{"formula": "wurtzite AlN", "sg": "P63mc", "case": "Mg on Al's site, charge 0, spin 1/2, about C3v symmetry, nucleus: Mg with 4 N at 1.99 to 2.25 Å, part of the defect, 2.25 Å from the atom with the most spin", "xc": "DD-PBE0 on HSE06 geometries", "remark": "the isotropic part lacks core polarization", "A_iso(²⁵Mg) [MHz]": 9.14, "²⁵Mg axial hyperfine parameter b (A∥ = a + 2b) [MHz]": -1.75}
{"formula": "MgO", "sg": "Fm-3m", "case": "interstitial O, charge -1, spin 1/2, about D3d symmetry, nucleus: Mg with 6 O at 1.85 to 2.25 Å, 1.85 Å from the atom with the most spin, mean of 6 alike", "xc": "HSE06 hybrid DFT", "remark": "this charge is never the stable one; the isotropic part lacks core polarization", "A_iso(²⁵Mg) [MHz]": 3.05, "²⁵Mg axial hyperfine parameter b (A∥ = a + 2b) [MHz]": -0.23}
{"formula": "wurtzite gallium mononitride", "case": "(Mg_Ga + V_N) complex, charge +1, spin 1/2, about Cs symmetry, nucleus: Mg with 3 N at 1.99 to 2.01 Å, part of the defect, 3.44 Å from the atom with the most spin", "xc": "r²SCAN on HSE06 geometries", "remark": "this charge is never the stable one; the isotropic part lacks core polarization", "A_iso(²⁵Mg) [MHz]": -3.44, "²⁵Mg axial hyperfine parameter b (A∥ = a + 2b) [MHz]": -1.35}
{"formula": "β-Si3N4", "sg": "P63/m", "case": "Mg on Si's site next to O on N's site, charge 0, spin 1/2, on the N site with 3 Si at a mean 1.74 Å, about C1 symmetry, nucleus: Mg with 3 N at 1.91 to 2.00 Å and 1 O at 1.96 Å, part of the defect, 2.0 Å from the atom with the most spin", "xc": "r²SCAN on HSE06 geometries", "remark": "the isotropic part lacks core polarization", "A_iso(²⁵Mg) [MHz]": 2.94, "²⁵Mg axial hyperfine parameter b (A∥ = a + 2b) [MHz]": -0.15}
{"formula": "low quartz (silicon(IV) oxide)", "case": "(Mg_Si + H_i) complex, charge 0, spin 1/2, about C1 symmetry, nucleus: Mg with 4 O at 1.80 to 1.99 Å, part of the defect, 1.89 Å from the atom with the most spin", "xc": "r²SCAN on HSE06 geometries", "remark": "the isotropic part lacks core polarization", "A_iso(²⁵Mg) [MHz]": 4.12, "²⁵Mg axial hyperfine parameter b (A∥ = a + 2b) [MHz]": 0.13}
{"formula": "bixbyite In2O3", "sg": "Ia-3", "case": "F on O's site next to Mg on In's site, charge +1, spin 1/2, on the In site with 6 O at a mean 2.18 Å, about C1 symmetry, nucleus: Mg with 5 O at 2.07 to 2.22 Å and 1 F at 2.14 Å, part of the defect, 2.22 Å from the atom with the most spin", "xc": "PBEsol on HSE06 geometries", "remark": "the isotropic part lacks core polarization", "A_iso(²⁵Mg) [MHz]": 1.60, "²⁵Mg axial hyperfine parameter b (A∥ = a + 2b) [MHz]": -0.14}
{"formula": "alpha-aluminum(III) oxide", "sg": "R-3c, #167", "case": "(Mg_Al + V_Al) complex, charge -1, spin 1/2, about C1 symmetry, nucleus: Mg with 5 O at 1.90 to 2.07 Å, part of the defect, 3.74 Å from the atom with the most spin", "xc": "DD-PBE0 on HSE06 geometries", "remark": "the ground state is unsure; the isotropic part lacks core polarization", "A_iso(²⁵Mg) [MHz]": 0.06, "²⁵Mg axial hyperfine parameter b (A∥ = a + 2b) [MHz]": -0.08}
{"formula": "monoclinic hafnium(IV) oxide", "sg": "P2_1/c, #14", "case": "(Mg_Hf + H_i) complex, charge 0, spin 1/2, about C1 symmetry, nucleus: Mg with 6 O at 2.04 to 2.31 Å and 1 H at 2.09 Å, part of the defect, 2.56 Å from the atom with the most spin", "xc": "DD-PBE0 on HSE06 geometries", "remark": "this charge is never the stable one; the isotropic part lacks core polarization", "A_iso(²⁵Mg) [MHz]": 1.91, "²⁵Mg axial hyperfine parameter b (A∥ = a + 2b) [MHz]": -0.24}